At the HSEsol level, a (100)-oriented surface of Fe$_2$PtTa [#119] (d$_{slab}$ = 3.7 Å) shows a work function φ of 4.37 eV.

According to HISS, a (110)-oriented surface of Cu$_5$Pd$_4$ [#139] (d$_{slab}$ = 11.3 Å) has a calculated E$_g$ of 0.00 eV.

According to r²SCAN, the (010) surface of Pd8Zn3P2 [Cmmm] (12.7 Å film) has a surface energy γ of 1.34 J m⁻².

According to GGA-PBEsol, a neutral Cd vacancy (V$_\text{Cd}$) (site 2 of 3) in Cd$_4$Mg$_2$S$_3$Se$_3$ [#10] (24-atom supercell) (remark: doubtful) has a total magnetic moment per cell of 0.176 μB and a largest local spin magnetic moment μ$_{spin}$ of 0.018 μB.

At the LDA level, ordered GaAlTe$_{1.5}$Se$_{1.5}$ [#1] (remark: doubtful: it includes the strain energy of another functional's geometry) shows a formation energy of -0.47 eV/atom.

At the HSE level, Cu on the Ir site (Cu$_\text{Ir}$) in IrRu$_4$ [#166] (sublattice concentration 1/7) shows a N(E) within ~0.4 eV of E$_F$ of 0.797 states/eV per atom.

According to GGA-PBEsol, C$_3$N$_2$Zr$_5$ [#166] has a N(E) within ~0.4 eV of E$_F$ of 0.234 states/eV per atom.

At the HSE level, Cu3Au-type MnPt$_3$ shows a calculated E$_g$ of 0.00 eV.

At the r²SCAN level, NNi$_2$Sn$_2$Sr$_2$ [#12] shows a N(E) within ~0.2 eV of E$_F$ of 0.479 states/eV per atom.

At the GGA-PBEsol level, PSr$_2$ [#166] shows a volume of 40.7 Å3/atom.

At the MEAM (force field) level, a (001)-oriented surface of Ca$_4$Mg [#114] (d$_{slab}$ = 15.4 Å) shows a surface energy γ of 0.53 J m⁻².

At the GGA-PBEsol level, a (110)-oriented surface of CaZn [#221] (d$_{slab}$ = 10.2 Å) shows a N(E) within ~0.2 eV of E$_F$ of 0.833 states/eV per atom.